DFT results

formula; system; theory; remark; result
hydroxylated α-Al2O3(0001) (15.3 bridging OH/nm²); ordered monolayer of the aminosilane C8H21NSi (O-H* + R-SiMe2(NMe2) → O-SiMe2R* + HNMe2, R = butyl), coverage 2.04 molecules nm⁻², 2 per surface cell; BEEF-vdW on rev-vdW-DF2 geometries; "this kind of calculation missed its lab check; such changes were mostly too negative"; vacuum level shift ΔE_vac on coating, excluding band bending 0.36 eV
bare Cu(111); ordered monolayer of the thiol C4H10S (R-SH → RS* + ½ H2, R = butyl), 5.21 molecules per nm², 2 per cell; optB88-vdW on rev-vdW-DF2 geometries; "this kind of calculation missed its lab check; without the metal adatoms that real thiolates bind; such changes were mostly too negative; noisy by about 0.05 eV"; work function difference (coated minus uncoated) -1.40 eV
clean (-111) surface of monoclinic HfO2; ordered monolayer of the thiol C12H10S (R-SH → RS* + H*, R = biphenyl-4-yl, H* on a surface anion), coverage 2.29 molecules nm⁻², 1 per surface cell; rev-vdW-DF2; "this kind of calculation missed its lab check; such changes were mostly too negative"; vacuum level shift ΔE_vac on coating, excluding band bending -0.67 eV
Ge(100)-(2×1), with one H on each dimer atom; ordered monolayer of the alkene C10H20 (Ge-H* + R-CH=CH2 → Ge-CH2CH2R*, R = octyl), 3.13 molecules per nm², 1 per cell; BEEF-vdW on rev-vdW-DF2 geometries; "this kind of calculation missed its lab check; such changes were mostly too negative"; vacuum level shift ΔE_vac on coating, excluding band bending -0.69 eV
low-cristobalite SiO2(101) with single (non-geminal) silanols at an areal density of 4.9 nm⁻²; ordered monolayer of the aminosilane C16H21NSi (O-H* + R-SiMe2(NMe2) → O-SiMe2R* + HNMe2, R = biphenyl-4-yl), coverage 2.45 molecules nm⁻², 2 per surface cell; BEEF-vdW on rev-vdW-DF2 geometries; "this kind of calculation missed its lab check; such changes were mostly too negative"; vacuum level shift ΔE_vac on coating, excluding band bending -0.68 eV
bare TiN(100) surface; ordered monolayer of the phosphonic acid C12H27O3P (R-PO(OH)2 → RPO3H* + ½ H2, R = dodecyl), coverage 3.2 molecules nm⁻², 2 per surface cell; optB88-vdW on rev-vdW-DF2 geometries; "this kind of calculation missed its lab check; such changes were mostly too negative; noisy by about 0.05 eV"; work function difference (coated minus uncoated) 0.36 eV
bare W(110) surface; ordered monolayer of the phosphonic acid C6H6F9O3P (R-PO(OH)2 → RPO3H* + ½ H2, R = 1H,1H,2H,2H-perfluorohexyl), coverage 2.83 molecules nm⁻², 1 per surface cell; r²SCAN+rVV10 on rev-vdW-DF2 geometries; "this kind of calculation missed its lab check; such changes were mostly too negative"; work function difference (coated minus uncoated) -1.89 eV
bare Ta(110) surface; ordered monolayer of the thiol C12H26S (R-SH → RS* + ½ H2, R = dodecyl), coverage 3.72 molecules nm⁻², 2 per surface cell; r²SCAN+rVV10 on rev-vdW-DF2 geometries; "this kind of calculation missed its lab check; such changes were mostly too negative"; work function difference (coated minus uncoated) -2.27 eV
Si(100)-(2×1), with one H on each dimer atom; ordered monolayer of the alkene C14H25F3 (Si-H* + R-CH=CH2 → Si-CH2CH2R*, R = 12,12,12-trifluorododecyl), 3.38 molecules per nm², 2 per cell; r²SCAN+rVV10 on rev-vdW-DF2 geometries; "this kind of calculation missed its lab check; such changes were mostly too negative"; vacuum level shift ΔE_vac on coating, excluding band bending 0.52 eV
bare Ir(111) surface; ordered monolayer of the phosphonic acid C12H27O3P (R-PO(OH)2 → RPO3H* + ½ H2, R = dodecyl), coverage 3.93 molecules nm⁻², 1 per surface cell; r²SCAN+rVV10 on rev-vdW-DF2 geometries; "this kind of calculation missed its lab check; such changes were mostly too negative"; work function difference (coated minus uncoated) -2.05 eV
bare Ru(0001) surface; ordered monolayer of the carboxylic acid C13H10O2 (R-COOH → RCOO* + ½ H2, R = biphenyl-4-yl), coverage 3.17 molecules nm⁻², 1 per surface cell; r²SCAN+rVV10 on rev-vdW-DF2 geometries; "this kind of calculation missed its lab check; such changes were mostly too negative"; work function difference (coated minus uncoated) -1.52 eV
bare Cu2O(111) surface; ordered monolayer of the thiol C12H26S (R-SH → RS* + H*, R = dodecyl, H* on a surface anion), coverage 4.84 molecules nm⁻², 3 per surface cell; r²SCAN+rVV10 on rev-vdW-DF2 geometries; "this kind of calculation missed its lab check; such changes were mostly too negative; a non-stoichiometric surface may be more stable; the molecules pull a cation off the surface, and may etch it"; vacuum level shift ΔE_vac on coating, excluding band bending -1.47 eV